DFT results

At the the study of adsorption in HSE06 (starting from r2SCAN+rVV10's structures) level, a (010) slab of ZrGeTe$_3$ [Pnma] shows an adsorption energy E$_{ads}$ of CO calculated with the HSE06 hybrid functional of -0.78 eV.

At the the study of adsorption in HSE06 (starting from r2SCAN's structures) level, a (31-2) slab of Ti$_3$Ta$_2$C$_4$ [C2/m] shows an adsorption energy E$_{ads}$ of CO calculated with the HSE06 hybrid functional of -2.358 eV.

According to the study of adsorption in HSE06 (starting from r2SCAN's structures), a (01-12) slab of Ga$_2$Hf$_5$N$_3$ [R-3m] has an adsorption energy E$_{ads}$ of CO calculated with the HSE06 hybrid functional of -1.307 eV.

According to the study of adsorption in HSE06 (starting from r2SCAN's structures), a (20-1) slab of YCu$_2$Te$_3$ [C2/m] has an adsorption energy E$_{ads}$ of CO calculated with the HSE06 hybrid functional of -0.43 eV.

According to the study of adsorption in HSE06 (starting from r2SCAN's structures), the (111) surface of Sc2Ti2O7 [C2/m] has an adsorption energy E$_{ads}$ of CO calculated with the HSE06 hybrid functional of -0.40 eV.

At the the study of adsorption in HSE06 (starting from r2SCAN+rVV10's structures) level, a (010) slab of CsHg$_5$Cl$_{11}$ [C2/m] shows an adsorption energy E$_{ads}$ of CO calculated with the HSE06 hybrid functional of -0.02 eV.

At the the study of adsorption in HSE06 (starting from r2SCAN's structures) level, a (0001) slab of Hf$_6$PtAl$_2$ [P-62m] (remark: on one of two sides that nearly tie) shows an adsorption energy E$_{ads}$ of CO calculated with the HSE06 hybrid functional of -2.976 eV.

At the the study of adsorption in HSE06 (starting from r2SCAN+rVV10's structures) level, a (001) slab of CuC$_2$H$_4$SI [P-1] (slab: large) shows an adsorption energy E$_{ads}$ of CO calculated with the HSE06 hybrid functional of -0.02 eV.

According to the study of adsorption in HSE06 (starting from r2SCAN's structures), the (110) surface of Li4Ca3P4 [Immm] has an adsorption energy E$_{ads}$ of CO calculated with the HSE06 hybrid functional of -0.78 eV.

According to the study of adsorption in HSE06 (starting from r2SCAN's structures), a (10-1) slab of Zr$_5$TaC$_6$ [C2/m] has an adsorption energy E$_{ads}$ of CO calculated with the HSE06 hybrid functional of -1.45 eV.

At the the study of adsorption in HSE06 (starting from r2SCAN+rVV10's structures) level, the (010) surface of Tl2SiS3 [P-1] shows an adsorption energy E$_{ads}$ of CO calculated with the HSE06 hybrid functional of -0.03 eV.

At the the study of adsorption in HSE06 (starting from r2SCAN's structures) level, a (100) slab of NbVO$_5$ [Pnma] shows an adsorption energy E$_{ads}$ of CO calculated with the HSE06 hybrid functional of -0.32 eV.

At the the study of adsorption in HSE06 (starting from r2SCAN's structures) level, a (041) slab of Ca$_5$Al$_2$Sb$_6$ [Pbam] shows an adsorption energy E$_{ads}$ of CO calculated with the HSE06 hybrid functional of -0.27 eV.

At the the study of adsorption in HSE06 (starting from r2SCAN+rVV10's structures) level, a (210) slab of InBF$_4$ [Pnma] shows an adsorption energy E$_{ads}$ of CO calculated with the HSE06 hybrid functional of -0.06 eV.

At the the study of adsorption in HSE06 (starting from r2SCAN+rVV10's structures) level, the (001) surface of CuPt(CN)4 [Cmcm] shows an adsorption energy E$_{ads}$ of CO calculated with the HSE06 hybrid functional of 0.00 eV.

According to the study of adsorption in HSE06 (starting from r2SCAN's structures), a (112) slab of BaLa$_2$ZnO$_5$ [I4/mcm] has an adsorption energy E$_{ads}$ of CO calculated with the HSE06 hybrid functional of -0.98 eV.

According to the study of adsorption in HSE06 (starting from r2SCAN's structures), a (201) slab of Y$_4$CuTe$_3$ [Cmmm] has an adsorption energy E$_{ads}$ of CO calculated with the HSE06 hybrid functional of -1.81 eV.

According to the study of adsorption in HSE06 (starting from r2SCAN's structures), a (001) slab of ScHfSi$_2$ [Amm2] has an adsorption energy E$_{ads}$ of CO calculated with the HSE06 hybrid functional of -1.791 eV.

At the the study of adsorption in HSE06 (starting from r2SCAN's structures) level, the (103) surface of Zr2TiN [Immm] shows an adsorption energy E$_{ads}$ of CO calculated with the HSE06 hybrid functional of -4.061 eV.

At the the study of adsorption in HSE06 (starting from r2SCAN's structures) level, a (010) slab of AgIn$_2$AsSe$_2$ [Cc] (slab: large) shows an adsorption energy E$_{ads}$ of CO calculated with the HSE06 hybrid functional of -0.20 eV.

According to the study of adsorption in HSE06 (starting from r2SCAN+rVV10's structures), a (010) slab of Cu$_4$S$_3$I [Pmn2$_1$] has an adsorption energy E$_{ads}$ of CO calculated with the HSE06 hybrid functional of -0.47 eV.

At the the study of adsorption in HSE06 (starting from r2SCAN+rVV10's structures) level, a (110) slab of Ba$_4$SbAsO [I4mm] shows an adsorption energy E$_{ads}$ of CO calculated with the HSE06 hybrid functional of -1.03 eV.

According to the study of adsorption in HSE06 (starting from r2SCAN's structures), a (100) slab of PtGa [P2$_1$3] has an adsorption energy E$_{ads}$ of CO calculated with the HSE06 hybrid functional of -1.325 eV.

According to the study of adsorption in HSE06 (starting from r2SCAN's structures), a (001) slab of layered perovskite Sr$_2$MoO$_4$ (slab: large) has an adsorption energy E$_{ads}$ of CO calculated with the HSE06 hybrid functional of -1.05 eV.